First-principles data

crystal, system, method, remark, E_rel of the parent crystal (reference: bulk monoclinic P21/c) [meV per cation]
"t-Hf0.5Zr0.5O2 (112) slab in vacuum (P42/nmc, 8 cation layers)", "indexed on a 3.6 × 3.6 × 5.2 Å cell, Hf and Zr in alternate planes, with 1 × (3 O replaced by 2 N) on each face per 37 Å² cell", LDA on r2SCAN+rVV10 geometries, not checked against measurements, 84.7
a free-standing (001) film of 6 cation layers cut from polar orthorhombic (Pca21) ZrO2, "polar axis c, with 1 × (O replaced by 2 F) on each face per 27 Å² cell, faces named by its polarization as cut", r2SCAN+rVV10, not checked against measurements, 34.8